When the reaction Ti(CH2)(CH3)Cp2* → Ti(CH3)Cp2* + CH2* on Si-terminated TiSi(210) (axes b < c < a) is calculated with rev-vdW-DF2 (remark: this method missed its lab check), the activation barrier relative to the adsorbed reactant is 0.79 eV.
When the reaction Ir(C2H4)2(acac)* → Ir(C2H4)(acac)* + C2H4* on Ir(111) precovered with 5.0 C2H5 per nm² (1.61 nm² cell, acac: acetylacetonate) is calculated with optB88-vdW//rev-vdW-DF2 (remark: the same calculation in rev-vdW-DF2 missed its lab check on clean surfaces' barriers; DFT didn't follow the whole path), the activation barrier relative to the adsorbed reactant is 2.05 eV.
When CN(a) → C(a) + N(a) over the Ni/Si-terminated NiSi(111) facet is calculated with rev-vdW-DF2 (remark: this method missed its lab check), the activation barrier relative to the adsorbed reactant is 1.50 eV.
We ran rev-vdW-DF2 on the reaction Ru(dmpd)2* → Ru(dmpd)* + dmpd* on Ru(0001) precovered with 7.5 O per nm² (1.59 nm² cell, dmpd: 2,4-dimethylpentadienyl) (remark: this method missed its lab check on clean surfaces' barriers; the barrier may be far too high, as the path may not begin at the reactant's lowest pose; DFT didn't follow the whole path; the saddle is mainly another motion than the bond's breaking) and found that its activation barrier relative to the adsorbed reactant is 0.82 eV.
When dissociation of adsorbed cyclo[CH2CH2CH2CHCH] into cyclo[CH2CH2CHCHCH]* and H* on Si/Ti-terminated Ti5Si3(0001) is calculated with r²SCAN+rVV10//rev-vdW-DF2 (remark: the same calculation in rev-vdW-DF2 missed its lab check; run without spin, with rev-vdW-DF2's change with spin added; the program warned about an electronic state), the activation barrier relative to the adsorbed reactant is 0.79 eV and the TS energy vs. gas-phase reactant is -1.36 eV.
When the surface reaction MoOBr4_ads → MoBr4_ads + O_ads on tetragonal MoSi2(110) terminated by both Mo and Si atoms is calculated with RPBE//rev-vdW-DF2, the activation barrier relative to the adsorbed reactant is 0.79 eV and the TS energy vs. gas-phase reactant is -2.74 eV.
We ran RPBE//rev-vdW-DF2 on the reaction Co(tmeda)* → Co(CH3N(CH2)CH2CH2N(CH3)CH3)* + H* on Co/Si-terminated CoSi2(110) (tmeda: tetramethylethylenediamine) and found that its activation barrier relative to the adsorbed reactant is 0.87 eV.
When NH3* dissociation to NH2* + H* on F/Rh(111) with 11.9 F atoms/nm² (1.01 nm² cell) is calculated with rev-vdW-DF2 (remark: this method missed its lab check on clean surfaces' barriers), the activation barrier relative to the adsorbed reactant is 2.64 eV and the difference in gas-referenced transition-state energy between the covered and clean surfaces (covered − clean) is 0.06 eV.
We ran rev-vdW-DF2 on CH3C(CH2)NH2* → CH2C(CH2)NH2* + H* on Al/Cu-terminated η2-CuAl(001) (axes b < c < a) (remark: this method missed its lab check) and found that its activation barrier relative to the adsorbed reactant is 1.30 eV and its TS energy vs. gas-phase reactant is -0.68 eV.
When Ta(CH3)3Cl2* dissociation into Ta(CH3)3Cl* and Cl* on Al-terminated Al3Ta(110) with 17.2 preadsorbed H atoms per nm² (1.4 nm² cell) is calculated with optB88-vdW//rev-vdW-DF2 (remark: the same calculation in rev-vdW-DF2 missed its lab check on clean surfaces' barriers; the surface itself rearranges; the layer rearranges into a higher form than its reference, and a lower one may exist; the barrier may be too high, as the path starts above the reactants' lowest state; the search may have missed a lower arrangement of the layer; may include a further rebuilding of the surface), the activation barrier relative to the adsorbed reactant is 0.80 eV.
We ran rev-vdW-DF2 on the reaction MoCp(CO)2(NO)* → Mo(cyclo[CCHCHCHCH])(CO)2(NO)* + H* on Mo(110) precovered with 11.4 O per nm² (1.75 nm² cell) (remark: this method missed its lab check on clean surfaces' barriers; the layer rearranges into a higher form than its reference, and a lower one may exist; the layer has a lower arrangement that the search missed) and found that its activation barrier relative to the adsorbed reactant is 1.37 eV.
When AlH2Cl* → AlH2* + Cl* on the Al-terminated NiAl(100) surface is calculated with RPBE//rev-vdW-DF2 (remark: an earlier saddle may be higher), the activation barrier relative to the adsorbed reactant is 0.44 eV and the TS energy vs. gas-phase reactant is -1.76 eV.